Calculated properties

When the band of the O-H stretch of hydrogen-bonded OH bonded to Si (the highest in wavenumber of 3 such; one mode per cell) at the reacting site before the step O-H* + SiMe3Cl → O-SiMe3* + HCl on amorphous SiO$_{2}$ surface model (OH coverage = 4.1 nm⁻²) (1.5 nm² cell) is calculated with r2SCAN+rVV10 (remark: such values missed their lab check in r2SCAN+rVV10; one small patch, and a learned potential made the glass; rough for a hydrogen-bonded group), the fundamental frequency in the Morse oscillator model is 3467 cm-1.

We ran r2SCAN+rVV10 on the band of the O-H stretch of weakly hydrogen-bonded OH bonded to Ga (6 modes per cell) on OH/H-terminated GaN(10-10) (one OH on each surface Ga, one H on each surface N) (1.0 nm² cell) (remark: rough for a hydrogen-bonded group) and found that its fundamental frequency in the Morse oscillator model is 3515 cm-1.

When the band of the symmetric N-H stretch of weakly hydrogen-bonded NH2 bonded to Si (one mode per cell) at the reacting site after the step N-H* + SiMe2(NMe2)2 → N-SiMe2(NMe2)* + HNMe2 on β-Si3N4(0001) with 6.0 NH2 and 6.0 NH per nm² (1.5 nm² cell) is calculated with r2SCAN+rVV10 (remark: such values missed their lab check in r2SCAN+rVV10; the product may have lower forms; rough for a hydrogen-bonded group), the fundamental frequency in the Morse oscillator model is 3297 cm-1.

We ran r2SCAN+rVV10 on the band of the O-H stretch of weakly hydrogen-bonded OH bonded to Al (6 modes per cell) on OH/H-terminated AlN(10-10) (one OH on each surface Al, one H on each surface N) (0.9 nm² cell) (remark: rough for a hydrogen-bonded group) and found that its fundamental frequency in the Morse oscillator model is 3558 cm-1.

We ran r2SCAN+rVV10 on the band of the O-H stretch of hydrogen-bonded OH bonded to two Hf (one mode per cell) at the reacting site before the step O-H* + SiMe2(NMe2)2 → O-SiMe2(NMe2)* + HNMe2 on hydroxylated m-HfO$_{2}$(-111) with 2.3 terminal and 2.3 bridging OH groups per nm² (1.3 nm² cell) (remark: such values missed their lab check in r2SCAN+rVV10; rough for a hydrogen-bonded group) and found that its fundamental frequency in the Morse oscillator model is 2813 cm-1.

When the band of the O-H stretch of weakly hydrogen-bonded OH bonded to two Al (one mode per cell) at the reacting site after the step O-H* + O-HfCl3* → (O)2HfCl2* + HCl (earlier: HfCl4 binds at O-H and loses Cl as HCl) on hydroxylated alpha-Al$_{2}$O$_{3}$ (0001) carrying 15.3 × 10¹⁴ bridging OH/cm² (1.4 nm² cell) is calculated with r2SCAN+rVV10 (remark: such values missed their lab check in r2SCAN+rVV10; the product may have lower forms; rough for a hydrogen-bonded group), the fundamental frequency in the Morse oscillator model is 3387 cm-1.

When the band of the O-H stretch of weakly hydrogen-bonded OH bonded to two Zr (one mode per cell) at the reacting site after the step O-H* + HfCl4 → O-HfCl3* + HCl on (-111) facet of monoclinic ZrO$_{2}$ hydroxylated to 4.5 bridging OH sites per nm² (1.3 nm² cell) is calculated with r2SCAN+rVV10 (remark: such values missed their lab check in r2SCAN+rVV10; the product may have lower forms; rough for a hydrogen-bonded group), the fundamental frequency in the Morse oscillator model is 3462 cm-1.

We ran r2SCAN+rVV10 on the band of the O-H stretch of weakly hydrogen-bonded OH bonded to three In (the higher in wavenumber of 2 such; one mode per cell) at the reacting site after the step O-H* + HfCl4 → O-HfCl3* + HCl on hydroxylated bixbyite-type In$_{2}$O$_{3}$(111) (3.4 bridging OH nm⁻²) (1.8 nm² cell) (remark: such values missed their lab check in r2SCAN+rVV10; the product may have lower forms; rough for a hydrogen-bonded group) and found that its fundamental frequency in the Morse oscillator model is 3446 cm-1.

We ran r2SCAN+rVV10 on the band of the O-H stretch of weakly hydrogen-bonded OH bonded to Si (one mode per cell) at the reacting site after the step O-H* + SiMe3(NMe2) → O-SiMe3* + HNMe2 on 4H-SiC(0001) with 1 ML of OH atop the surface Si atoms (1.0 nm² cell) (remark: an idealized termination; the product may have lower forms; rough for a hydrogen-bonded group) and found that its fundamental frequency in the Morse oscillator model is 3494 cm-1.

We ran r2SCAN+rVV10 on the band of the O-H stretch of hydrogen-bonded OH bonded to Ga (2 modes per cell) on OH-covered β-Ga$_{2}$O$_{3}$(010) with 5.8 terminal OH nm⁻² and 5.8 bridging OH nm⁻² (1.4 nm² cell) (remark: such values missed their lab check in r2SCAN+rVV10; noisy force constants; rough for a hydrogen-bonded group) and found that its fundamental frequency in the Morse oscillator model is 3339 cm-1.

We ran r2SCAN+rVV10 on the band of the O-H stretch of hydrogen-bonded OH bonded to three Zn (4 modes per cell) on ZnO(10-10) (wurtzite, hydroxylated, terminal OH 3.0/nm², bridging OH 3.0/nm², H$_{2}$O 3.0/nm²) (1.3 nm² cell) (remark: such values missed their lab check in r2SCAN+rVV10; rough for a hydrogen-bonded group) and found that its fundamental frequency in the Morse oscillator model is 2880 cm-1.